KFe5CrS7 (Cm)
functional: r²SCAN
mass density: 3.64 g/cm^3
E_compound − E_competing phases: 79 meV atom⁻¹
energy of cohesion: 4.15 eV per atom